First-principles data

InGa2PBi2 in P3m1; r2SCAN; volume 29.9 Å³ per atom
orthorhombic SnPb3Se2Te2 in Fmm2; r2SCAN; mean distance from Sn to its 6 nearest neighbours 3.198 Å
rhombohedral BSiPN4 in R3; PBEsol; elastic Debye temperature 859.2 K
Ni2Ag3 in R-3m; r2SCAN (remark: without LO-TO splitting); highest zone-center phonon 230 cm⁻¹
K2LaYTe4 in P2/m; r2SCAN (remark: doubtful); electron effective mass 0.54 electron masses
Cs2Na3LiAsP in Pm; HSE06 (remark: without LO-TO splitting); highest zone-center phonon 304 cm⁻¹
Ba2Mg3Al in R-3m; r2SCAN; density of states within about 0.2 eV of the Fermi level 0.804 states/eV per atom
tetragonal MoPtAl2 in P4/mmm, lattice parameters set to MoCuAl2 values; PBEsol (remark: doubtful: differences from other cells or methods may come from unequal k-meshes, smearings or other settings); lowest optical phonon at the zone centre (negative if imaginary) 130.3 cm⁻¹
Ba2Nb2O7 in C2/m; LDA; hole mass (harmonic mean over directions) 2.323 m_e
hexagonal BaMgOS in P63mc; HISS+SOC; calculated smallest direct gap 5.285 eV
tetragonal NiRu in P4/mmm; r2SCAN; lowest optical phonon at the zone centre (negative if imaginary) 182.9 cm⁻¹
rhombohedral ordered CoGeS0.5Te1.5 in R3m; SevenNet-0 (machine-learned potential) (remark: without LO-TO splitting); highest zone-center phonon 293 cm⁻¹